Calculated properties

[HSE06 ΔSCF on r2SCAN+rVV10 geometries] HfO₂ (amorphous, 6.7 surface F per nm²), surface Hf atom (bonded to 6 O, and to Cl of the adsorbate; 3.5 Å below the adsorbate-free surface's top heavy atom) beside reacted Si2Cl6 (split into Cl5FSi2 (with F from the slab, on Hf) and Cl (on Hf)), surface coverage 0.84 nm⁻² (remark: its lab check passed, but had no case like this; one small patch, and a learned potential made the glass; the surface is metastable, as it has a lower form; other products may be lower; less sure for a transition metal in a compound): core-level Hf 4f7/2 binding-energy shift (relative to the substrate's own line) = 0.35 eV